First-principles data

| Compound | Symmetry | System | Functional | Remark | e²qQ/h of ²⁷Al [MHz] | Integrated spin magnetization in the atom's Voronoi volume [electrons] |
|---|---|---|---|---|---|---|
| α-Al2O3 | - | chlorine–zirconium defect pair (Cl_O–Zr_Al), charge +1, spin 1/2, about C1 symmetry, nucleus: Al with 6 O at 1.84 to 2.00 Å, 3.46 Å from the atom with the most spin | r2SCAN on HSE06 geometries | - | -4.63 | 0.005 |
| wurtzite AlN | P63mc | strontium substitutional on aluminum (Sr_Al), charge +2, spin 3/2, about Cs symmetry, nucleus: Al with 4 N at 1.85 to 1.92 Å, 1.92 Å from the atom with the most spin, mean of 2 alike | DD-PBE0 on HSE06 geometries | the ground state is unsure | 7.31 | -0.005 |